Computed values

We ran r²SCAN+rVV10//rev-vdW-DF2 on the reaction 1.321 NbSi2(s) + NbCl5(g) → 0.4643 Nb5Si3(s) + 5/4 SiCl4(g) (remark: this method missed its lab check, putting depositions too far uphill) and found that its reaction energy (electronic) is -0.76 eV, its Gibbs reaction energy at 200 °C, all gases at 1 bar each is -0.82 eV, its Gibbs reaction energy at 300 °C, all gases at 1 bar each is -0.83 eV and its Gibbs reaction energy at 400 °C, all gases at 1 bar each is -0.84 eV.

When the reaction (CH3)2NNH2(g) → N2(g) + 2 CH4(g) is calculated with rev-vdW-DF2 (remark: not checked against measurements), the reaction energy (electronic) is -1.71 eV, the Gibbs reaction energy at 200 °C, all gases at 1 bar each is -3.26 eV, the Gibbs reaction energy at 300 °C, all gases at 1 bar each is -3.54 eV and the Gibbs reaction energy at 400 °C, all gases at 1 bar each is -3.81 eV.